First-principles data

According to r2SCAN+D3(BJ), trigonal B6Sb5P (P31m) has a volume of 16.6 Å³ per atom.